First-principles data

formula & space group & system & functional & remark & result \\
\hline
pyrite-type ruthenium(IV) oxide & - & point defect Al_Ru, 1 in 8 & r2SCAN+D3(BJ)-ATM & - & density of states within about 0.4 eV of the Fermi level 0.525 states/eV per atom \\
Y3NiAl3Ge2 & P31m & Si substituting for Ge, 1 in 6 & r2SCAN+SOC & - & density of states within about 0.4 eV of the Fermi level 0.426 states/eV per atom \\
FeCo3Ga2 & P-3m1 & Mn substituting for Fe, 25% Mn & HISS & doubtful: the run may have ended in a false, metastable or unconverged electronic or spin state & density of states within about 0.4 eV of the Fermi level 0.421 states/eV per atom; spin polarisation near the Fermi level -46.86 %; net spin moment of the cell 28.53 μB \\
HfZrO & #14 & point defect Ti_Zr, 1 in 8 & r2SCAN+SOC & - & density of states within about 0.4 eV of the Fermi level 0.365 states/eV per atom \\